Crystal, Space group, System, Functional, Result
AlPSiS, -, "neutral Si monovacancy in a sheet, periodic cell with 48 atoms", r2SCAN+D4, net spin moment of the cell 2 μB; largest spin moment on one atom 0.199 μB
Ag3Sn, -, "(0001) film, about 7 Å thick, with In for the outermost Sn", r2SCAN+rVV10, work function 4.47 eV
BaInTaO₅, C2/c, -, DFT-HSE06, volume 15.7 Å³ per atom
In₄GaPAs₄, Cm, -, DFT-r2SCAN, lattice constant a 13.99 Å; lattice constant b 4.227 Å; lattice constant c 10.36 Å